{"compound": "oxygen vacancy with 2 incorporated hydrogen atoms near the interface of amorphous Al₂O₃ on amorphous InGa₃Zn₂O₈", "system": "2.6 Å into the amorphous InGa3Zn2O8 from interface 1", "method": "TASK", "remark": "one site in one model; shallow levels aren't counted; the passivant doesn't stay bonded at the defect; includes a wider rearrangement of the stack; its depth differs with its charge", "stable charge state at the VBM of amorphous InGa₃Zn₂O₈ [e]": 4, "stable defect charge for the Fermi level at the bottom of the conduction band of amorphous InGa₃Zn₂O₈ [e]": 2}